r2SCAN meta-GGA gives the (011) surface plane of ruthenarsenite (RuAs) a surface energy of 1.13 J/m².